First-principles data

Task: estimate the LDA result for Al,Ta-codoped polar orthorhombic Hf₀.₅Zr₀.₅O₂ (Pca2₁) with 3.12% Al and 3.12% Ta on the cation sites (stress-free, one quasi-random Hf15Zr15AlTaO64 cell) (remark: not checked against measurements).
Answer: mean optical permittivity 5.32

Task: estimate the B3LYP-D4/C-PCM result for the first transition state in the aqueous oxidation of the Ge-Ge bond of Ge(OH)3-GeH3 (a cluster model of germanium) by H2O2 (3 further explicit waters, etchant at 1 mol/L, multistep oxidation; at this point: Ge-O forms and 2 H transfers).
Answer: Ge-Ge distance (bond to the leaving group) 2.445 Å, magnitude of the imaginary frequency 674 cm-1, Ge-O distance (forming bond) 2.096 Å and angle between the forming bond and the bond to the leaving group 88 degrees

Task: estimate the rev-vdW-DF2 result for CH3C(CH3)NH adsorbed on W(110).
Answer: zero-point energy change on adsorption -0.01 eV, net Bader charge on the adsorbate -0.88 e, work function change on adsorption (one adsorbate per 1.14 nm²) -0.58 eV and highest harmonic wavenumber of the adsorbate 3222 cm-1

Q: What does HSE06 ΔSCF on r²SCAN+rVV10 geometries give for a surface O atom (bonded to H and Si, and to Ga of the adsorbate; donating an H bond to O; 0.1 Å below the adsorbate-free surface's top heavy atom) beside intact adsorbed GaCl3 on α-cristobalite SiO₂(101) surface with 4.9 single silanol groups per nm² (coverage 0.61 per nm²) (remark: its lab check passed, but had no case like this)?
A: The core-level O 1s binding energy (from the vacuum level of the adsorbate-free surface, calibrated to one measured line) is 539.66 eV and the core-level O 1s binding-energy shift (relative to the substrate's own line) is 1.71 eV.